DFT results

1. titanium mononitride (TiN) in Fm-3m, tensile loading in the [211] direction, uniaxial stress state: r2SCAN E<sub>strain</sub> at tensile strain ε = 15% 228.8 meV atom⁻¹, E<sub>strain</sub> at tensile strain ε = 17.5% 286.7 meV atom⁻¹, E<sub>strain</sub> at tensile strain ε = 20% 342.4 meV atom⁻¹
2. clean (110) surface of molybdenum, MoO2Cl2 adsorbed on a full inhibitor layer of acetic acid (bound by AcOH → C2H3O* + O* + ½ H2; 3.9 per nm²), 1.54 nm² periodic slab model: transition-state theory on r2SCAN+rVV10 (remark: not checked against measurements; with estimated vibrations) Arrhenius activation energy of molecular desorption at 400 °C 2.02 eV, base-10 logarithm of the Arrhenius A factor for non-dissociative desorption in s⁻¹ at 400 °C 18.2, log10 of the rate coefficient for molecular desorption in s⁻¹ at 250 °C -1.3, log10 of the rate coefficient for molecular desorption in s⁻¹ at 400 °C 3.0, log10 of the rate coefficient for molecular desorption in s⁻¹ at 550 °C 5.8
3. Si<sub>2</sub>H<sub>6</sub>* decomposition to SiH<sub>3</sub>SiH<sub>2</sub>* and H* on the (0001) face of ruthenium carrying 1.9 acetylacetonate groups per square nanometer, 1.59 nm² cell, acac: acetylacetonate: harmonic transition-state theory on r2SCAN+rVV10//rev-vdW-DF2 (remark: the same calculation in rev-vdW-DF2 missed its lab check on clean surfaces' barriers) decadic logarithm of the reactive sticking coefficient at 300 °C in the absence of blocking by the layer 0.0
4. gas-phase dissociative ionization e⁻ + RuEt(CO) → Ru(CO) + C2H5⁺ + 2 e⁻: ωB97M-V//ωB97X-D3(BJ) (remark: not checked against measurements) 0 K thermochemical threshold energy 10.41 eV
5. amorphous InGaO_x (In/Ga = 2/1), O atom (bonded to 2 In and 1 Ga at 1.86 to 2.14 Å) (the higher in coupling of 2 such), quenched structure 2, no defects: r2SCAN (remark: such values missed their lab check; a learned potential made the glass) ¹⁷O quadrupole coupling constant (C_Q) 5.76 MHz, quadrupolar asymmetry parameter η<sub>Q</sub> 0.39
6. 4H-silicon carbide, Ag interstitial, total magnetization (μB): 1 for q = 0, 0 for q = -1, metastable minimum for q = 0: HSE06 (remark: one charge is never the lowest (negative U); such values missed their lab check) emission FWHM at 0 K for electron capture in charge state 0 0.37 eV, spectral width of the emission at T = 0 K (h⁺ capture, initial q = -1) 0.41 eV
7. H-covered Si(111) surface, apart from the reacting sites, reaction SiH3Cl(g) → SiH2Cl* + H* (dissociative adsorption) at two neighbouring top atoms (bare Si and bare Si), 1.15 nm² simulation cell: transition-state theory on rev-vdW-DF2//r2SCAN+rVV10 (remark: r2SCAN+rVV10 missed its lab check on barriers) log rate (base 10, s⁻¹ per free site) with the gas at 1 Torr as the initial state, at 600 °C 4.5, log rate (base 10, s⁻¹ per free site) with the gas at 1 Torr as the initial state, at 800 °C 4.3, log rate (base 10, s⁻¹ per free site) with the gas at 1 Torr as the initial state, at 1000 °C 4.1
8. t-phase ZrO<sub>2</sub> (P42/nmc) with 6.25% Gd (cation-site basis) and 1.56% compensating O vacancies (O-site basis), lattice-matched to the polar phase's (001) plane under -2% biaxial strain, own minimum-energy orientation, cation disorder from a single Zr<sub>30</sub>Gd<sub>2</sub>O<sub>63</sub> SQS: r2SCAN+rVV10 volume per cation 33.18 Å3, average biaxial film stress σ<sub>f</sub> (compressive negative) -6.3 GPa
9. bond breaking in a free FeCl molecule to give neutral Fe and Cl atoms: ωB97M-V//ωB97X-D3(BJ) (remark: not checked against measurements; a ground state's spin is unsure) dissociation energy at 0 K 3.34 eV
10. SiH2Cl2 adsorbed on diamond(100)-(2×1), with one H on each dimer atom, coverage 0.99 per nm², intact: ωB97M-V//r2SCAN+rVV10 (remark: not checked against measurements) ΔE<sub>ads</sub> (negative means binding) -0.37 eV
11. ZnO (wurtzite), Cd content 50% of cation sites, zero stress, one Zn<sub>24</sub>Cd<sub>24</sub>O<sub>48</sub> special quasirandom structure (SQS), single-domain: r2SCAN (remark: the same calculation in r2SCAN+rVV10 missed its lab check; the gap is narrow, which makes responses unsure) 33 component of the piezoelectric strain tensor d 26.9 pm/V, 31 component of the piezoelectric strain tensor d -12.1 pm/V, 15 component of the piezoelectric strain tensor d -19.8 pm/V, thin-film piezoelectric coefficient d33,f along c, substrate-clamped 10.30 pm/V
12. a-InGaZnO (In:Ga:Zn = 2:2:1), O atom (bonded to 1 In, 1 Ga and 2 Zn; 3.64 Å from the defect) at interstitial H (charge -1; as H on metal; nearest metals Zn at 1.9 Å, In at 1.9 Å, In at 2.1 Å, In at 3.2 Å and In at 3.3 Å): LAK on r2SCAN geometries (remark: such values missed their lab check; a learned potential made the glass; usually not the lowest form at this charge) ¹⁷O quadrupole coupling constant (C_Q) 4.12 MHz
13. amorphous InGaO_x (In/Ga = 3/1), O atom (bonded to 4 In; 3.04 Å from the defect) at an O vacancy holding one H (charge -1; as H on metal; the missing O was bonded to 4 In; nearest metals Ga at 1.6 Å, In at 2.2 Å, In at 2.3 Å, In at 2.6 Å and In at 3.7 Å): r2SCAN (remark: not checked against measurements; a learned potential made the glass; it may ionize in a larger cell; metals trap two of the electrons, and in HSE06 such forms are almost never as stable as charge +1; without the cell's charged background, about 0.2 eV higher per unit of positive charge; with the core hole its sign may differ) initial-state O 1s core-level binding energy shift relative to the O average in the defect-free film 0.63 eV, ΔE<sub>B</sub>(O 1s, initial state) with respect to the same site in the defect-free cell 0.11 eV
14. gaseous MgHCl, name: chlorohydridomagnesium: r2SCAN-D4//ωB97X-D3(BJ) (remark: not checked against measurements) vertical IE 10.55 eV, IE_ad 10.26 eV, electron affinity E(optimized neutral) − E(optimized anion) 0.66 eV, vertical electron detachment energy of the anion 1.28 eV
15. α-SiO<sub>2</sub>(0001) (quartz) bearing 9.7 geminal Si-OH groups per nm², ordered monolayer of the aminosilane C22H49NSi (O-H* + R-SiMe2(NMe2) → O-SiMe2R* + HNMe2, R = octadecyl), 1.95 molecules per square nanometre, with 2 in the computational cell: rev-vdW-DF2 (remark: this kind of calculation missed its lab check) adlayer thickness from the outermost atom of the uncoated surface to that of the adsorbates, disregarding hydrogen 10.8 angstrom
16. one Ne atom on free-standing monolayer 1H-WS2 with two S vacancies, one in each face and as close as they can be: transition-state theory on rev-vdW-DF2 on r2SCAN+rVV10 geometries (remark: not checked against measurements; bonds of the sheet break open; new bonds form within the sheet; rough, by a factor of ten or more; no tunnelling) log10 of the permeation rate per pore in s⁻¹ from the gas at 1 bar and 25 °C -108.3, log10 of the permeation rate per pore in s⁻¹ from the gas at 1 bar and 400 °C -44.4